Relaxed structures from a DFT study of Ga on Si's site at the threading edge (a-type) dislocation in SiC (P63mc)

They can include metastable forms and reference structures, such as a clean host or a free molecule. Learned potentials proposed many of the starting structures, and made any amorphous part.

The defect in the dipole's cell (C240GaSi239, charge -1), relaxed in r2SCAN:
480
Lattice="13.9724 -16.1839 0.0157 16.7774 16.1839 -0.0009 0 0 10.0766" pbc="T T T"
Si 19.754 -5.742 0.013
Si 3.008 -3.272 0.005
Si 8.906 -3.33 0.008
Si 11.859 -3.198 0.007
Si 18.047 -3.05 0.013
Si 24.566 -3.051 0.013
Si 9.951 -0.524 0.006
Si 16.028 -0.38 0.01
Si 26.492 -0.406 0.014
Si 23.331 -0.291 0.026
Si 4.049 2.108 0.01
Si 7.652 2.097 0.022
Si 16.809 13.044 0
Si 4.807 -0.775 0.076
Si 7.113 -0.803 0.111
Si 19.168 -0.247 0.083
C 5.958 -3.474 1.849
C 19.712 2.616 1.831
C 14.842 -13.967 1.899
C 10.426 -11.253 1.89
C 13.495 -11.277 1.898
C 16.629 -11.314 1.907
C 9 -8.593 1.883
C 12.039 -8.607 1.893
C 15.118 -8.591 1.9
C 18.235 -8.567 1.907
C 21.333 -8.543 1.91
C 7.486 -6.009 1.876
C 10.506 -5.963 1.887
C 13.533 -5.906 1.895
C 16.621 -5.847 1.899
C 22.899 -5.76 1.908
C 19.762 -5.73 1.914
C 8.909 -3.364 1.884
C 3.022 -3.266 1.887
C 11.855 -3.225 1.895
C 14.891 -3.166 1.899
C 18.026 -3.061 1.903
C 24.61 -3.079 1.91
C 21.384 -2.948 1.904
C 7.294 -0.761 1.937
C 4.675 -0.684 1.925
C 1.834 -0.494 1.875
C 10.032 -0.545 1.885
C 12.97 -0.457 1.888
C 15.976 -0.388 1.889
C 26.522 -0.414 1.903
C 29.586 -0.445 1.899
C 23.415 -0.311 1.909
C 18.957 -0.122 1.902
C 4.106 2.096 1.895
C 7.507 2.057 1.903
C 10.778 2.214 1.891
C 28.509 2.249 1.893
C 13.881 2.299 1.879
C 25.482 2.303 1.884
C 16.844 2.411 1.851
C 22.59 2.494 1.854
C 5.82 4.813 1.893
C 8.978 4.885 1.9
C 12.103 4.974 1.889
C 15.154 5.042 1.878
C 24.196 5.031 1.877
C 18.146 5.124 1.871
C 21.182 5.142 1.878
C 10.47 7.67 1.892
C 13.561 7.701 1.886
C 16.607 7.725 1.881
C 19.65 7.696 1.878
C 22.726 7.651 1.877
C 21.201 10.216 1.874
C 18.176 10.332 1.883
C 12.054 10.387 1.889
C 15.136 10.38 1.885
C 16.816 13.032 1.887
C 13.761 13.063 1.889
Si 13.205 -14.861 2.528
Si 11.917 -12.163 2.526
Si 15.017 -12.184 2.524
Si 10.5 -9.493 2.525
Si 13.566 -9.495 2.526
Si 16.672 -9.493 2.526
Si 19.79 -9.51 2.526
Si 9.003 -6.859 2.523
Si 5.949 -6.819 2.522
Si 12.033 -6.838 2.525
Si 15.098 -6.786 2.526
Si 18.216 -6.711 2.529
Si 21.325 -6.679 2.534
Si 4.449 -4.251 2.515
Si 7.457 -4.295 2.515
Si 10.425 -4.211 2.522
Si 13.417 -4.117 2.525
Si 16.517 -4.032 2.532
Si 26.134 -4.006 2.536
Si 19.719 -3.845 2.546
Si 5.976 -1.775 2.51
Si 8.728 -1.619 2.521
Si 3.189 -1.505 2.533
Si 11.574 -1.437 2.52
Si 14.566 -1.373 2.519
Si 17.671 -1.258 2.523
Si 24.893 -1.303 2.548
Si 27.995 -1.346 2.534
Si 5.717 0.971 2.469
Si 9.291 1.178 2.504
Si 2.369 1.254 2.505
Si 12.446 1.319 2.511
Si 15.482 1.39 2.508
Si 23.915 1.447 2.536
Si 26.915 1.356 2.529
Si 18.392 1.557 2.489
Si 4.21 3.913 2.5
Si 7.423 3.894 2.5
Si 10.596 4.017 2.509
Si 13.685 4.087 2.511
Si 25.645 4.07 2.523
Si 16.695 4.163 2.509
Si 22.658 4.232 2.53
Si 19.668 4.308 2.527
Si 8.93 6.722 2.516
Si 12.036 6.775 2.516
Si 15.099 6.811 2.515
Si 18.123 6.849 2.519
Si 24.234 6.764 2.522
Si 21.183 6.851 2.523
Si 19.665 9.416 2.521
Si 10.479 9.491 2.519
Si 13.584 9.485 2.517
Si 16.637 9.474 2.519
Si 15.254 12.149 2.519
Si 18.266 12.079 2.521
Si 17.059 14.805 2.516
Si 22.963 -3.935 2.554
Si 21.097 1.833 2.642
Si 21.854 -1.243 2.665
C 5.957 -1.862 4.327
C 18.309 1.65 4.345
C 13.257 -14.866 4.427
C 11.941 -12.171 4.421
C 15.035 -12.189 4.424
C 10.508 -9.503 4.416
C 13.573 -9.504 4.422
C 16.677 -9.498 4.429
C 19.793 -9.525 4.435
C 9.005 -6.87 4.406
C 12.029 -6.852 4.416
C 5.947 -6.825 4.402
C 15.089 -6.802 4.426
C 18.217 -6.722 4.436
C 21.327 -6.694 4.44
C 4.444 -4.277 4.387
C 7.457 -4.324 4.391
C 10.418 -4.238 4.405
C 13.39 -4.137 4.419
C 16.485 -4.066 4.434
C 26.16 -4.016 4.436
C 19.728 -3.835 4.448
C 8.753 -1.697 4.401
C 3.233 -1.526 4.407
C 11.526 -1.466 4.414
C 14.496 -1.401 4.415
C 28.057 -1.358 4.427
C 17.524 -1.349 4.377
C 21.955 -1.279 4.415
C 24.973 -1.306 4.432
C 5.655 1.053 4.414
C 9.261 1.176 4.421
C 2.406 1.258 4.416
C 12.385 1.307 4.416
C 26.971 1.346 4.422
C 15.415 1.37 4.408
C 23.972 1.423 4.414
C 21.13 1.7 4.376
C 4.213 3.921 4.411
C 7.412 3.866 4.414
C 10.58 4.005 4.413
C 13.662 4.072 4.411
C 25.664 4.06 4.417
C 16.667 4.171 4.406
C 22.678 4.227 4.405
C 19.664 4.305 4.402
C 8.924 6.706 4.419
C 12.033 6.762 4.415
C 15.092 6.808 4.409
C 18.118 6.847 4.402
C 21.182 6.849 4.4
C 24.241 6.765 4.407
C 19.663 9.408 4.399
C 10.489 9.47 4.423
C 13.594 9.478 4.415
C 16.644 9.47 4.406
C 15.281 12.14 4.411
C 18.285 12.071 4.401
C 17.114 14.79 4.412
C 22.982 -3.977 4.461
Si 14.873 -13.973 5.047
Si 10.439 -11.264 5.046
Si 13.508 -11.285 5.044
Si 16.635 -11.317 5.04
Si 9.002 -8.601 5.044
Si 12.041 -8.617 5.044
Si 15.117 -8.599 5.044
Si 18.237 -8.574 5.046
Si 21.333 -8.553 5.048
Si 7.482 -6.028 5.042
Si 10.5 -5.979 5.043
Si 13.522 -5.917 5.043
Si 16.608 -5.859 5.047
Si 19.762 -5.731 5.047
Si 5.955 -3.519 5.046
Si 8.899 -3.42 5.048
Si 3.047 -3.281 5.034
Si 11.826 -3.241 5.041
Si 14.856 -3.178 5.041
Si 17.981 -3.054 5.044
Si 4.791 -0.7 5.001
Si 12.907 -0.474 5.043
Si 15.915 -0.412 5.028
Si 26.591 -0.425 5.048
Si 23.478 -0.343 5.03
Si 7.502 2.015 5.038
Si 4.106 2.11 5.021
Si 10.756 2.206 5.036
Si 28.545 2.238 5.048
Si 13.85 2.277 5.036
Si 25.513 2.286 5.049
Si 16.812 2.403 5.035
Si 22.594 2.468 5.03
Si 19.716 2.556 5.022
Si 5.82 4.803 5.03
Si 8.971 4.863 5.027
Si 12.096 4.958 5.032
Si 15.143 5.033 5.034
Si 24.203 5.027 5.044
Si 18.143 5.109 5.038
Si 21.18 5.123 5.032
Si 22.722 7.64 5.04
Si 10.474 7.654 5.034
Si 13.563 7.692 5.035
Si 16.609 7.716 5.036
Si 19.649 7.685 5.037
Si 21.198 10.202 5.039
Si 18.186 10.324 5.036
Si 12.067 10.379 5.037
Si 15.15 10.372 5.037
Si 16.849 13.023 5.036
Si 13.796 13.057 5.036
Si 22.912 -5.781 5.057
Si 24.638 -3.082 5.053
Si 21.431 -2.934 5.072
Si 7.269 -1.019 5.096
Si 9.964 -0.563 5.062
Si 1.912 -0.503 5.056
Si 29.652 -0.454 5.054
Ga 18.826 -0.093 5.069
C 14.863 -13.968 6.941
C 13.503 -11.273 6.934
C 16.627 -11.31 6.936
C 10.439 -11.248 6.931
C 9.008 -8.577 6.924
C 12.041 -8.598 6.931
C 15.117 -8.59 6.937
C 18.236 -8.58 6.945
C 21.334 -8.553 6.947
C 7.487 -5.997 6.916
C 10.498 -5.946 6.925
C 13.524 -5.899 6.934
C 16.615 -5.854 6.944
C 19.755 -5.745 6.948
C 5.955 -3.498 6.907
C 3.04 -3.279 6.904
C 8.873 -3.349 6.914
C 11.819 -3.218 6.926
C 14.865 -3.167 6.934
C 18.005 -3.075 6.947
C 5.132 -0.784 6.875
C 6.772 -0.808 6.888
C 2.034 -0.509 6.939
C 9.808 -0.548 6.939
C 12.873 -0.466 6.93
C 29.676 -0.451 6.942
C 15.916 -0.414 6.921
C 26.598 -0.42 6.94
C 23.55 -0.338 6.916
C 4.106 2.113 6.925
C 7.586 2.088 6.935
C 10.797 2.228 6.932
C 28.539 2.246 6.937
C 13.877 2.292 6.926
C 25.517 2.3 6.934
C 16.868 2.359 6.924
C 19.74 2.578 6.895
C 22.632 2.55 6.894
C 5.83 4.794 6.932
C 8.995 4.898 6.923
C 12.11 4.983 6.924
C 15.163 5.035 6.921
C 18.156 5.122 6.915
C 24.21 5.059 6.922
C 21.183 5.178 6.9
C 10.471 7.678 6.93
C 13.566 7.705 6.926
C 16.612 7.729 6.919
C 19.647 7.713 6.912
C 22.726 7.673 6.916
C 21.197 10.225 6.913
C 18.182 10.34 6.916
C 12.054 10.396 6.932
C 15.145 10.387 6.924
C 16.846 13.034 6.92
C 13.777 13.067 6.926
C 22.883 -5.747 6.958
C 24.598 -3.066 6.952
C 21.318 -2.886 6.974
C 18.948 -0.331 7.005
Si 4.58 -2.493 7.545
Si 22.325 0.849 7.539
Si 21.191 3.478 7.542
Si 13.353 -13.051 7.568
Si 16.519 -13.112 7.569
Si 11.989 -10.37 7.565
Si 15.081 -10.391 7.565
Si 18.229 -10.432 7.566
Si 8.964 -10.313 7.566
Si 7.491 -7.712 7.563
Si 10.524 -7.702 7.564
Si 13.569 -7.69 7.564
Si 16.663 -7.671 7.566
Si 19.778 -7.61 7.567
Si 5.958 -5.182 7.563
Si 8.966 -5.095 7.567
Si 11.972 -5.003 7.562
Si 15.028 -4.964 7.563
Si 18.137 -4.884 7.563
Si 24.486 -4.866 7.57
Si 21.315 -4.774 7.574
Si 7.344 -2.545 7.569
Si 10.251 -2.329 7.563
Si 13.264 -2.255 7.559
Si 16.34 -2.196 7.56
Si 26.249 -2.192 7.569
Si 19.509 -2.06 7.584
Si 23.068 -2.081 7.573
Si 3.755 0.34 7.566
Si 8.092 0.336 7.585
Si 0.557 0.445 7.56
Si 11.24 0.451 7.566
Si 14.306 0.51 7.558
Si 25.148 0.533 7.567
Si 28.203 0.477 7.571
Si 17.316 0.58 7.576
Si 20.114 0.895 7.57
Si 5.84 2.926 7.568
Si 9.129 3.09 7.556
Si 12.285 3.19 7.556
Si 27.068 3.17 7.568
Si 15.326 3.253 7.556
Si 24.126 3.325 7.559
Si 18.252 3.384 7.552
Si 7.39 5.772 7.553
Si 10.523 5.859 7.553
Si 13.616 5.917 7.554
Si 16.641 5.975 7.556
Si 19.658 5.993 7.557
Si 22.715 5.957 7.561
Si 21.189 8.511 7.559
Si 8.906 8.592 7.558
Si 12.02 8.596 7.555
Si 15.096 8.615 7.556
Si 18.141 8.594 7.556
Si 19.728 11.16 7.556
Si 13.631 11.287 7.555
Si 16.702 11.264 7.555
Si 18.422 13.902 7.555
Si 15.377 13.96 7.554
C 8.954 -10.306 9.447
C 7.494 -7.694 9.442
C 5.963 -5.15 9.434
C 8.982 -5.076 9.449
C 4.522 -2.479 9.428
C 7.401 -2.504 9.435
C 3.566 0.367 9.434
C 8.286 0.375 9.441
C 11.345 0.475 9.448
C 14.391 0.533 9.448
C 22.044 0.862 9.436
C 15.36 3.28 9.436
C 24.097 3.33 9.432
C 18.292 3.397 9.419
C 21.203 3.535 9.409
C 13.626 5.932 9.448
C 16.652 5.985 9.44
C 19.662 6.016 9.436
C 22.721 5.979 9.438
C 21.195 8.526 9.44
C 15.093 8.624 9.448
C 18.138 8.604 9.443
C 19.714 11.167 9.445
C 16.686 11.275 9.449
C 18.372 13.914 9.446
C 15.33 13.968 9.449
C 14.432 -15.726 9.46
C 16.49 -13.103 9.472
C 13.317 -13.04 9.463
C 11.976 -10.361 9.458
C 15.071 -10.384 9.466
C 18.228 -10.434 9.473
C 10.525 -7.693 9.452
C 13.57 -7.68 9.461
C 16.667 -7.667 9.468
C 19.777 -7.605 9.475
C 22.877 -7.588 9.476
C 11.987 -4.987 9.457
C 15.045 -4.951 9.462
C 18.151 -4.878 9.467
C 24.473 -4.859 9.472
C 21.314 -4.782 9.481
C 10.3 -2.305 9.452
C 13.313 -2.239 9.457
C 16.391 -2.182 9.465
C 26.204 -2.186 9.47
C 19.585 -2.068 9.506
C 23.02 -2.085 9.48
C 25.026 0.549 9.466
C 28.122 0.488 9.464
C 17.441 0.618 9.454
C 20.416 0.903 9.452
C 5.843 2.884 9.466
C 9.159 3.107 9.463
C 12.32 3.21 9.453
C 27.032 3.184 9.454
C 7.39 5.773 9.46
C 10.532 5.871 9.457
C 12.017 8.606 9.454
C 13.614 11.296 9.452
Si 14.812 -13.963 10.086
Si 13.482 -11.265 10.085
Si 16.611 -11.304 10.087
Si 10.417 -11.239 10.083
Si 8.999 -8.571 10.082
Si 12.037 -8.589 10.083
Si 15.114 -8.58 10.083
Si 18.235 -8.572 10.085
Si 21.333 -8.543 10.088
Si 7.487 -5.975 10.081
Si 10.507 -5.937 10.082
Si 13.537 -5.884 10.082
Si 16.628 -5.836 10.082
Si 22.881 -5.739 10.087
Si 5.955 -3.435 10.064
Si 14.908 -3.143 10.083
Si 21.312 -2.912 10.083
Si 1.903 -0.498 10.068
Si 12.969 -0.445 10.08
Si 29.59 -0.441 10.089
Si 10.855 2.241 10.077
Si 13.939 2.308 10.07
Si 25.456 2.313 10.081
Si 28.485 2.254 10.085
Si 16.929 2.382 10.061
Si 22.564 2.537 10.063
Si 19.816 2.578 10.059
Si 5.83 4.794 10.07
Si 9.011 4.911 10.076
Si 12.131 4.995 10.073
Si 15.184 5.045 10.07
Si 18.181 5.121 10.072
Si 24.187 5.054 10.077
Si 21.186 5.193 10.083
Si 10.476 7.687 10.073
Si 13.569 7.714 10.073
Si 16.616 7.731 10.075
Si 19.651 7.724 10.079
Si 22.729 7.683 10.079
Si 21.202 10.244 10.078
Si 18.171 10.343 10.077
Si 12.042 10.406 10.073
Si 15.132 10.393 10.075
Si 13.741 13.078 10.075

The defect in the dipole's cell (C240GaSi239, charge -1), relaxed in r2SCAN:
480
Lattice="13.9724 -16.1839 0.0157 16.7774 16.1839 -0.0009 0 0 10.0766" pbc="T T T"
Si 3.008 -3.271 0.006
Si 8.904 -3.333 0.008
Si 11.854 -3.2 0.008
Si 9.945 -0.525 0.007
Si 12.958 -0.446 0.006
Si 16.015 -0.381 0.011
Si 23.299 -0.285 0.026
Si 4.046 2.111 0.009
Si 7.646 2.098 0.022
Si 10.846 2.241 0.003
Si 9.007 4.912 0.001
Si 16.808 13.047 0
Si 4.807 -0.773 0.076
Si 7.113 -0.804 0.111
Si 19.146 -0.241 0.082
C 5.959 -3.472 1.85
C 19.709 2.607 1.845
C 14.843 -13.964 1.899
C 10.425 -11.253 1.89
C 13.495 -11.274 1.897
C 16.628 -11.309 1.907
C 9 -8.593 1.883
C 12.038 -8.606 1.892
C 15.118 -8.587 1.9
C 18.235 -8.562 1.906
C 21.332 -8.542 1.909
C 7.485 -6.01 1.876
C 10.506 -5.964 1.887
C 13.532 -5.905 1.895
C 16.621 -5.841 1.899
C 22.901 -5.763 1.906
C 19.763 -5.724 1.911
C 8.909 -3.368 1.884
C 3.024 -3.264 1.887
C 11.853 -3.225 1.896
C 14.887 -3.165 1.898
C 24.616 -3.085 1.904
C 18.024 -3.05 1.903
C 21.39 -2.945 1.893
C 7.3 -0.763 1.935
C 4.678 -0.68 1.927
C 1.837 -0.492 1.875
C 10.031 -0.547 1.886
C 12.964 -0.457 1.891
C 15.969 -0.392 1.897
C 26.534 -0.414 1.897
C 29.592 -0.444 1.897
C 23.44 -0.32 1.913
C 18.949 -0.127 1.899
C 4.103 2.1 1.896
C 7.501 2.057 1.903
C 10.771 2.212 1.894
C 13.875 2.298 1.885
C 25.483 2.301 1.883
C 28.511 2.251 1.892
C 16.847 2.404 1.867
C 22.598 2.506 1.87
C 5.818 4.816 1.893
C 8.975 4.884 1.901
C 12.1 4.972 1.892
C 15.153 5.039 1.883
C 24.198 5.033 1.874
C 18.145 5.122 1.875
C 21.178 5.14 1.879
C 22.724 7.649 1.878
C 10.47 7.668 1.892
C 13.562 7.697 1.888
C 16.607 7.724 1.883
C 19.649 7.696 1.88
C 21.201 10.217 1.875
C 18.177 10.333 1.883
C 12.057 10.382 1.888
C 15.137 10.379 1.885
C 16.818 13.033 1.886
C 13.765 13.062 1.887
Si 13.205 -14.86 2.527
Si 11.915 -12.163 2.525
Si 15.015 -12.183 2.523
Si 10.498 -9.496 2.525
Si 13.565 -9.494 2.526
Si 16.671 -9.49 2.525
Si 19.789 -9.507 2.525
Si 9.002 -6.861 2.523
Si 5.948 -6.822 2.522
Si 12.031 -6.84 2.524
Si 15.098 -6.783 2.525
Si 18.218 -6.707 2.527
Si 21.328 -6.677 2.531
Si 4.45 -4.25 2.515
Si 7.455 -4.296 2.515
Si 10.423 -4.215 2.522
Si 13.414 -4.119 2.524
Si 16.516 -4.028 2.525
Si 26.139 -4.009 2.533
Si 22.972 -3.937 2.548
Si 19.729 -3.838 2.541
Si 5.979 -1.772 2.511
Si 8.728 -1.625 2.52
Si 3.191 -1.503 2.533
Si 11.569 -1.44 2.52
Si 14.556 -1.375 2.515
Si 24.915 -1.308 2.543
Si 28.001 -1.345 2.532
Si 17.672 -1.246 2.505
Si 5.706 0.98 2.471
Si 9.281 1.173 2.505
Si 2.366 1.256 2.505
Si 12.437 1.318 2.513
Si 15.473 1.391 2.509
Si 23.918 1.444 2.542
Si 26.915 1.355 2.528
Si 18.397 1.534 2.486
Si 4.207 3.917 2.5
Si 7.418 3.895 2.5
Si 10.591 4.017 2.51
Si 13.681 4.089 2.514
Si 25.642 4.067 2.523
Si 16.696 4.163 2.511
Si 22.661 4.239 2.533
Si 19.668 4.305 2.529
Si 8.928 6.722 2.516
Si 12.035 6.775 2.517
Si 15.1 6.811 2.518
Si 18.124 6.85 2.521
Si 21.181 6.848 2.524
Si 24.234 6.762 2.522
Si 19.665 9.416 2.522
Si 10.482 9.49 2.518
Si 13.587 9.483 2.518
Si 16.638 9.475 2.52
Si 15.256 12.15 2.518
Si 18.268 12.081 2.521
Si 17.062 14.807 2.516
Si 21.907 -1.257 2.663
Si 21.111 1.845 2.651
C 5.958 -1.861 4.327
C 13.259 -14.864 4.426
C 11.941 -12.169 4.421
C 15.035 -12.186 4.423
C 10.507 -9.502 4.416
C 13.574 -9.5 4.421
C 16.677 -9.493 4.428
C 19.791 -9.522 4.434
C 9.005 -6.87 4.406
C 12.03 -6.851 4.416
C 5.945 -6.829 4.402
C 15.093 -6.791 4.425
C 18.218 -6.715 4.434
C 21.328 -6.693 4.438
C 4.445 -4.277 4.387
C 7.456 -4.326 4.391
C 10.419 -4.24 4.405
C 13.392 -4.134 4.419
C 16.494 -4.04 4.43
C 26.171 -4.026 4.432
C 19.734 -3.831 4.444
C 8.755 -1.702 4.401
C 3.237 -1.525 4.408
C 11.526 -1.467 4.415
C 14.499 -1.402 4.413
C 28.07 -1.359 4.425
C 17.59 -1.3 4.401
C 21.992 -1.292 4.407
C 25.006 -1.322 4.415
C 5.653 1.059 4.416
C 9.255 1.174 4.422
C 2.407 1.261 4.416
C 12.38 1.307 4.419
C 26.975 1.346 4.421
C 15.407 1.38 4.414
C 23.975 1.416 4.418
C 18.308 1.579 4.396
C 21.125 1.69 4.383
C 4.211 3.925 4.411
C 7.409 3.867 4.415
C 10.576 4.005 4.415
C 13.659 4.074 4.415
C 25.662 4.058 4.418
C 16.672 4.162 4.409
C 22.674 4.232 4.398
C 19.652 4.289 4.406
C 8.922 6.705 4.419
C 12.033 6.76 4.417
C 15.095 6.803 4.412
C 18.118 6.845 4.404
C 21.176 6.843 4.4
C 24.24 6.764 4.407
C 19.663 9.407 4.399
C 10.492 9.467 4.422
C 13.599 9.471 4.414
C 16.646 9.468 4.407
C 15.286 12.137 4.41
C 18.288 12.071 4.401
C 17.12 14.791 4.411
C 22.989 -3.983 4.456
Si 14.872 -13.971 5.047
Si 10.436 -11.266 5.046
Si 13.507 -11.283 5.044
Si 16.633 -11.314 5.04
Si 9.001 -8.602 5.045
Si 12.04 -8.617 5.044
Si 15.118 -8.594 5.043
Si 18.236 -8.571 5.045
Si 21.331 -8.552 5.047
Si 7.48 -6.031 5.042
Si 10.499 -5.981 5.044
Si 13.521 -5.916 5.044
Si 16.613 -5.849 5.045
Si 19.766 -5.731 5.045
Si 5.954 -3.52 5.046
Si 8.898 -3.424 5.048
Si 3.048 -3.28 5.035
Si 11.824 -3.243 5.042
Si 14.855 -3.178 5.043
Si 4.792 -0.698 5.002
Si 12.895 -0.47 5.048
Si 15.868 -0.38 5.049
Si 23.521 -0.36 5.039
Si 7.492 2.015 5.039
Si 4.103 2.113 5.022
Si 10.746 2.207 5.038
Si 28.545 2.238 5.048
Si 13.835 2.286 5.043
Si 22.599 2.47 5.042
Si 19.732 2.551 5.047
Si 5.816 4.805 5.03
Si 8.966 4.863 5.027
Si 12.091 4.96 5.035
Si 15.142 5.031 5.039
Si 24.2 5.024 5.049
Si 18.144 5.111 5.045
Si 21.179 5.116 5.038
Si 22.72 7.635 5.041
Si 10.473 7.653 5.034
Si 13.565 7.689 5.037
Si 16.611 7.716 5.039
Si 19.649 7.685 5.039
Si 21.198 10.201 5.04
Si 18.187 10.325 5.037
Si 12.073 10.374 5.037
Si 15.152 10.372 5.037
Si 16.852 13.024 5.036
Si 13.802 13.056 5.034
Si 22.917 -5.783 5.055
Si 18.006 -3.064 5.051
Si 24.655 -3.089 5.052
Si 21.449 -2.934 5.068
Si 7.271 -1.025 5.098
Si 9.96 -0.564 5.063
Si 1.914 -0.502 5.056
Si 29.658 -0.453 5.054
Si 26.605 -0.428 5.05
Si 18.667 -0.053 5.112
Si 25.512 2.282 5.054
Si 16.795 2.413 5.052
C 14.865 -13.966 6.941
C 13.504 -11.27 6.934
C 16.626 -11.307 6.936
C 10.439 -11.248 6.931
C 9.01 -8.573 6.924
C 12.041 -8.597 6.931
C 15.117 -8.585 6.937
C 18.235 -8.576 6.944
C 21.332 -8.552 6.947
C 7.486 -5.997 6.917
C 10.498 -5.945 6.925
C 13.524 -5.897 6.934
C 16.617 -5.846 6.942
C 19.755 -5.743 6.946
C 5.954 -3.498 6.907
C 8.872 -3.351 6.914
C 3.042 -3.277 6.904
C 11.817 -3.218 6.926
C 14.863 -3.163 6.934
C 18.008 -3.066 6.945
C 24.617 -3.099 6.948
C 5.133 -0.783 6.875
C 6.772 -0.808 6.888
C 2.039 -0.507 6.939
C 9.803 -0.55 6.94
C 12.863 -0.465 6.933
C 15.894 -0.404 6.929
C 23.653 -0.421 6.884
C 26.622 -0.419 6.941
C 29.687 -0.449 6.942
C 18.911 -0.297 6.896
C 4.105 2.115 6.926
C 7.581 2.089 6.936
C 10.79 2.228 6.934
C 28.541 2.248 6.937
C 13.868 2.296 6.933
C 25.516 2.295 6.936
C 16.854 2.376 6.931
C 19.729 2.589 6.906
C 22.63 2.616 6.863
C 5.828 4.796 6.931
C 8.991 4.898 6.923
C 12.106 4.982 6.927
C 15.159 5.036 6.926
C 18.149 5.129 6.92
C 24.216 5.068 6.925
C 21.17 5.187 6.904
C 10.47 7.675 6.93
C 13.567 7.701 6.927
C 16.61 7.731 6.921
C 19.643 7.718 6.914
C 22.724 7.673 6.916
C 21.197 10.225 6.913
C 18.181 10.342 6.916
C 12.061 10.383 6.931
C 15.147 10.386 6.924
C 16.849 13.035 6.919
C 13.784 13.064 6.924
C 22.885 -5.751 6.955
C 21.323 -2.887 6.965
Si 4.58 -2.492 7.546
Ga 22.322 0.785 7.516
Si 21.201 3.478 7.54
Si 16.517 -13.11 7.569
Si 13.351 -13.05 7.567
Si 11.986 -10.371 7.565
Si 15.08 -10.389 7.564
Si 18.226 -10.429 7.566
Si 8.965 -10.311 7.565
Si 7.49 -7.714 7.562
Si 10.523 -7.702 7.564
Si 13.567 -7.69 7.564
Si 16.662 -7.668 7.565
Si 19.778 -7.609 7.566
Si 5.957 -5.182 7.563
Si 8.964 -5.097 7.567
Si 11.97 -5.003 7.563
Si 15.027 -4.963 7.563
Si 18.14 -4.882 7.564
Si 24.496 -4.878 7.567
Si 21.319 -4.773 7.57
Si 7.343 -2.547 7.569
Si 10.247 -2.331 7.564
Si 13.258 -2.255 7.561
Si 16.334 -2.194 7.562
Si 26.255 -2.192 7.563
Si 19.527 -2.06 7.556
Si 23.104 -2.081 7.561
Si 3.756 0.341 7.566
Si 8.088 0.337 7.586
Si 0.56 0.446 7.559
Si 11.229 0.452 7.569
Si 14.284 0.517 7.57
Si 25.146 0.514 7.562
Si 28.21 0.477 7.569
Si 17.276 0.615 7.578
Si 20.108 0.899 7.563
Si 5.835 2.927 7.568
Si 9.121 3.092 7.557
Si 12.274 3.193 7.561
Si 27.061 3.166 7.567
Si 15.313 3.263 7.566
Si 24.115 3.321 7.553
Si 18.25 3.396 7.561
Si 7.386 5.774 7.553
Si 10.519 5.859 7.555
Si 13.612 5.918 7.558
Si 16.637 5.98 7.561
Si 19.656 6 7.56
Si 22.713 5.953 7.559
Si 21.188 8.511 7.559
Si 8.905 8.592 7.557
Si 12.022 8.592 7.556
Si 15.096 8.616 7.557
Si 18.14 8.598 7.557
Si 19.728 11.161 7.556
Si 13.634 11.286 7.554
Si 16.703 11.267 7.555
Si 18.423 13.904 7.555
Si 15.38 13.962 7.552
C 8.951 -10.308 9.447
C 7.492 -7.696 9.442
C 5.962 -5.15 9.435
C 8.981 -5.078 9.449
C 4.523 -2.477 9.429
C 7.401 -2.504 9.434
C 3.568 0.37 9.434
C 8.285 0.376 9.441
C 11.339 0.475 9.45
C 17.424 0.617 9.445
C 15.353 3.279 9.446
C 24.083 3.321 9.432
C 18.281 3.401 9.427
C 21.192 3.53 9.413
C 16.647 5.986 9.445
C 19.658 6.017 9.439
C 22.716 5.976 9.438
C 21.193 8.526 9.441
C 15.092 8.624 9.45
C 18.136 8.606 9.445
C 19.714 11.168 9.446
C 16.686 11.276 9.449
C 18.373 13.915 9.446
C 15.332 13.97 9.448
C 14.435 -15.724 9.459
C 16.49 -13.099 9.472
C 13.316 -13.038 9.462
C 11.974 -10.36 9.457
C 15.07 -10.38 9.466
C 18.227 -10.43 9.473
C 10.524 -7.694 9.452
C 13.569 -7.678 9.461
C 16.666 -7.661 9.467
C 19.776 -7.601 9.473
C 22.877 -7.589 9.475
C 11.985 -4.987 9.458
C 15.043 -4.949 9.462
C 18.151 -4.871 9.468
C 24.476 -4.864 9.47
C 21.315 -4.78 9.476
C 10.298 -2.306 9.453
C 13.309 -2.238 9.459
C 16.384 -2.179 9.464
C 26.206 -2.187 9.466
C 23.024 -2.089 9.471
C 19.576 -2.05 9.482
C 14.379 0.534 9.456
C 25.017 0.546 9.465
C 28.124 0.49 9.461
C 21.983 0.846 9.543
C 20.376 0.898 9.453
C 5.84 2.886 9.466
C 9.154 3.108 9.465
C 12.313 3.209 9.457
C 27.028 3.183 9.454
C 7.387 5.775 9.46
C 10.529 5.87 9.459
C 13.623 5.93 9.452
C 12.017 8.602 9.454
C 13.614 11.295 9.451
Si 14.81 -13.961 10.086
Si 13.48 -11.265 10.084
Si 16.609 -11.301 10.086
Si 10.413 -11.242 10.082
Si 8.996 -8.575 10.081
Si 12.034 -8.591 10.082
Si 15.113 -8.578 10.083
Si 18.234 -8.569 10.084
Si 21.333 -8.541 10.087
Si 7.485 -5.978 10.081
Si 10.505 -5.94 10.082
Si 13.534 -5.885 10.081
Si 16.628 -5.832 10.081
Si 19.758 -5.737 10.087
Si 22.884 -5.738 10.083
Si 5.954 -3.435 10.064
Si 14.901 -3.144 10.082
Si 24.569 -3.05 10.083
Si 18.047 -3.041 10.08
Si 21.326 -2.904 10.069
Si 1.903 -0.496 10.068
Si 26.486 -0.403 10.086
Si 29.589 -0.439 10.087
Si 13.929 2.31 10.076
Si 25.446 2.306 10.076
Si 28.481 2.254 10.083
Si 16.924 2.385 10.068
Si 22.548 2.517 10.07
Si 19.805 2.575 10.06
Si 5.828 4.797 10.07
Si 12.127 4.996 10.076
Si 15.181 5.048 10.075
Si 24.182 5.044 10.074
Si 18.178 5.125 10.075
Si 21.183 5.187 10.082
Si 10.475 7.687 10.073
Si 13.568 7.714 10.075
Si 16.615 7.734 10.077
Si 19.65 7.724 10.08
Si 22.727 7.678 10.079
Si 21.201 10.243 10.078
Si 18.17 10.345 10.078
Si 12.044 10.405 10.072
Si 15.132 10.395 10.075
Si 13.741 13.081 10.072
